DFT results

Task: estimate the HSE06 result for the Mg<sub>Al</sub> defect in alpha-Al<sub>2</sub>O<sub>3</sub> in R-3c (charge 0, spin 1/2, about C1 symmetry, nucleus: Al with 6 O at 1.83 to 1.98 Å, 1.87 Å from the atom with the most spin).
Answer: ²⁷Al C<sub>Q</sub> -2.41 MHz, η<sub>EFG</sub> 0.41, net unpaired spin inside the atomic Voronoi polyhedron -0.009 electrons, s-orbital spin population in the atom's PAW sphere -0.003 electrons, p-orbital spin population in the atom's PAW sphere -0.005 electrons and d contribution to the site's PAW-sphere spin magnetisation -0.002 electrons

Q: What does r2SCAN on HSE06 geometries give for the Ge<sub>N</sub> defect in AlN (charge +2, spin 3/2, about C3v symmetry, nucleus: Al with 3 N at 1.84 Å and 1 Ge at 2.40 Å, 2.4 Å from the atom with the most spin, mean of 3 alike)?
A: The ²⁷Al C<sub>Q</sub> is 16.3 MHz and the net unpaired spin inside the atomic Voronoi polyhedron is 0.157 electrons.